Q: What does PBEsol give for Cr3In (Pm-3n)?
A: The softest optical mode frequency at q = 0 (negative if unstable) is 74.41 cm⁻¹.

Task: estimate the PBEsol result for O7TaY3 (Cmcm, no. 63) (+4.5% shear strain between [001] and [100]).
Answer: hole effective mass (harmonic mean over directions) 1.793 m₀, elastic strain energy 8.156 meV atom⁻¹ and shear stress σs 4.469 GPa

Task: estimate the r2SCAN result for Au4InY (Cmmm, no. 65).
Answer: density 13.14 g/cm3, average nearest-neighbor distance 2.840 Å, a 5.600 Å, lattice parameter b 9.403 Å, cell length c 4.759 Å and average first-shell bond length around the Au site 2.928 Å

Q: What does r2SCAN give for CsMg4N2As (P4/mmm)?
A: The density is 3.450 g/cm3, the average nearest-neighbor distance is 2.400 Å, the a is 4.007 Å, the cell length c is 9.984 Å and the ⟨d⟩ from the Mg site to its 2 NNs is 2.121 Å.

Task: estimate the PBEsol result for Au9MnNb2 (P4/mmm, no. 123) (remark: doubtful).
Answer: electronic density of states near the Fermi level (within about 0.4 eV) 1.153 states/eV per atom

Task: estimate the vdW-DF2 result for TaZrAl4 (F-43m).
Answer: volume 17.4 Å³ per atom

Q: What does HSE06 give for O9Pb3Ti2Zr (P4/mmm, no. 123) (at 1.5 GPa)?
A: The calculated band gap is 2.75 eV.

Q: What does PBEsol give for AsSr (C2/m, no. 12)?
A: The formation energy per atom is -0.89 eV/atom.